With PBE+D3(BJ), we obtain for a two-dimensional structure of ClHf2PS2 (Pm) (thickness of 4 layers) (remark: doubtful) a CBM depth below vacuum of 5.3 eV.